Simulation summary

| crystal | case | method | remark | result |
|---|---|---|---|---|
| α-cristobalite SiO2(101) with 4.9 single silanols per nm² | reaction O-Ni(C5H5)* + HCOOH → O-Ni(O2CH)* + CpH (co-reactant's ligand exchange; following O-H* + NiCp2 → O-Ni(C5H5)* + CpH; the grafted Ni is bonded to one O of the surface), 1.63 nm² cell | rev-vdW-DF2//r2SCAN+rVV10 | not checked against measurements | adsorption energy before reaction (negative if bound) -0.71 eV; reaction energy (from the separated reactants to the separated products) 1.16 eV; reaction energy (from the separated reactants to the separated products, at the best site found) 0.53 eV; reaction energy (from the separated reactants to the adsorbed products, before desorption) -0.84 eV; desorption energy of the gaseous product 2.00 eV |
| β-Si3N4(0001) with 6.0 Si-H and 6.0 NH per nm² | etch step (*N)2(*NH)SiH + HCl(g) → (*N)2(*NH)SiCl + H2(g) (HCl replacing H), 1.50 nm² cell | HSE06-D3(BJ)//r2SCAN+rVV10 with a ωB97M-V cluster correction | not checked against measurements | adsorption energy before reaction (negative if bound) -0.28 eV; reaction energy (from the separated reactants to the separated products) -0.97 eV; reaction energy (from the separated reactants to the adsorbed products, before desorption) -1.05 eV; desorption energy of the gaseous product 0.08 eV |